{"formula": "unsupported 8-cation-layer (011) slab cleaved from ferroelectric o-Hf0.5Zr0.5O2 (Pca21)", "case": "c is the polar axis, cation planes alternate between Hf and Zr, per 1×2 cell of 75 Å²: 3 × F⁻ addition on the positive surface, 3 × O-to-F exchange on the negative surface", "xc": "r2SCAN+rVV10", "remark": "not checked against measurements", "mean bond length of F bound to 1 cation (at the polarization's negative face) [Å]": 1.92, "mean Bader charge of F bound to 1 cation (at the polarization's negative face) [e]": -0.70, "average bond length of 2-fold coordinated F at the negative polar surface [angstrom]": 2.19, "⟨q_Bader⟩ of F bound to 2 cations at the P− face [e]": -0.77, "average bond length of 2-fold coordinated O at the negative polar surface [angstrom]": 2.02, "⟨q_Bader⟩ of O bound to 2 cations at the P− face [e]": -1.31}
{"formula": "unsupported 5-cation-layer (111) slab cleaved from ferroelectric o-HfO2 (Pca21)", "case": "P ∥ c, 2 × (O → 2 F) per face, 45 Å² cell", "xc": "r2SCAN+rVV10", "remark": "not checked against measurements; it may have no barrier to the lower form; only metastable", "mean bond length of F bound to 1 cation (at the polarization's negative face) [Å]": 1.89, "mean Bader charge of F bound to 1 cation (at the polarization's negative face) [e]": -0.67, "average bond length of 2-fold coordinated F at the negative polar surface [angstrom]": 2.10, "⟨q_Bader⟩ of F bound to 2 cations at the P− face [e]": -0.75, "average bond length of 3-fold coordinated O at the negative polar surface [angstrom]": 2.10, "⟨q_Bader⟩ of O bound to 3 cations at the P− face [e]": -1.30}
{"formula": "unsupported 8-cation-layer (101) slab cleaved from ferroelectric o-ZrO2 (Pca21)", "case": "polar axis along c, 3 HF adsorbed on each surface per 37 Å² cell", "xc": "r2SCAN+rVV10", "remark": "not checked against measurements; it may have no barrier to the lower form; only metastable", "mean bond length of F bound to 1 cation (at the polarization's negative face) [Å]": 1.97, "mean Bader charge of F bound to 1 cation (at the polarization's negative face) [e]": -0.73, "average bond length of 2-fold coordinated F at the negative polar surface [angstrom]": 2.13, "⟨q_Bader⟩ of F bound to 2 cations at the P− face [e]": -0.78, "average bond length of 3-fold coordinated O at the negative polar surface [angstrom]": 2.10, "⟨q_Bader⟩ of O bound to 3 cations at the P− face [e]": -1.30}